Computed values

With optPBE-vdW, we obtain for Co$_2$Rh(100) surface [P4/nmm] (6.5 Å thick film) a net moment of 1.2 μB/atom.
Calculations on Pb substituting for Ga (4-fold site) in Y2Pt4Ga3Si [C222] (1 in 9) with r2SCAN meta-GGA yield a substitution energy of 2.4 eV.
With HSE06 hybrid DFT, we obtain for Pt$_2$SnTiSe$_8$ [P$\bar{1}$] a density of states within about 0.4 eV of the Fermi level of 0.147 states/eV per atom.
Calculations on Hf2Ni2AlSb [I-42d] with r²SCAN+rVV10 (remark: doubtful) yield a hole mass (harmonic mean over directions) of 0.895 m_e.
With DFT (PBEsol), we obtain for the point defect $\mathrm{Co_{Fe}}$ (8-fold site) in NiFe$_3$ [P2/m] (8.33% Co substitution) a density of states within about 0.4 eV of the Fermi level of 1.015 states/eV per atom, a spin polarisation near the Fermi level of -34.18 %, a net spin moment of the cell of 32.1 μB and a largest spin moment on one atom of 2.551 μB.
With r2SCAN meta-GGA, we obtain for the point defect $\mathrm{Ge_{As}}$ in Ni$_5$SiAs [P4/mmm] (1 in every 4 substituted) a density of states within about 0.4 eV of the Fermi level of 0.462 states/eV per atom.
With BEEF-vdW, we obtain for ordered MnP$_{0.5}$As$_{0.5}$ [Pmn2$_1$] a density of states within about 0.4 eV of the Fermi level of 0.593 states/eV per atom, a spin polarisation near the Fermi level of -41.43 % and a largest spin moment on one atom of 1.641 μB.
With SevenNet-l3i5 (machine-learned potential), we obtain for the point defect $\mathrm{N_{O}}$ (site 6 of 7) in Zr$_3$PbO$_7$ [P2$_1$/m] (1 in every 28 substituted) a substitution energy of 4.4 eV.
Calculations on ordered AlP$_{0.5}$Sb$_{0.5}$ [Pmc2$_1$] with HSE06 hybrid DFT yield a calculated smallest direct gap of 1.454 eV.
Calculations on MgHfZn [P4/nmm] with MACE-MPA-0 (machine-learned potential) (remark: doubtful: it relaxed to a cell whose proportions differ from the given one's by over 8%) yield an elastic constant C44 of 51.87 GPa, a Poisson's ratio (Hill average) of 0.279, a longitudinal speed of sound in a polycrystal of 3.906 km/s, a transverse speed of sound in a polycrystal of 2.164 km/s and an elastic Debye temperature of 266.8 K.
Calculations on Ge7Si4C [Cm] with HSE06 hybrid DFT yield a density of states within about 0.4 eV of the Fermi level of 0.038 states/eV per atom.
Calculations on the neutral point defect $\mathrm{Mn_{Ni}}$ in NiMnNa$_2$O$_4$ [P2/m] (supercell size: 32 atoms) with r2SCAN meta-GGA yield a mean outward shift of the defect site's first shell of neighbours of -0.102 Å and a largest shift of a host atom of 0.122 Å.
Calculations on Sn$_3$FeCa [I4mm] with DFT (PBEsol) yield a volume of 24 Å³/atom.
With HSE06 hybrid DFT, we obtain for MnCaF$_6$(001) surface [Fm$\bar{3}$m] (4.0 Å thick film) a surface energy of 0.4 J/m2.
With DFT (PBEsol), we obtain for the point defect $\mathrm{Cd_{Ga}}$ (site 4 of 4) in Al$_2$Ga$_4$BP$_7$ [R3m] (1 in every 16 substituted) a substitution energy of 1.7 eV.
Calculations on the point defect $\mathrm{F_{O}}$ in molybdenum oxytetrachloride [I4] (1 in every 4 substituted) with rVV10 yield a substitution energy of -0.3 eV.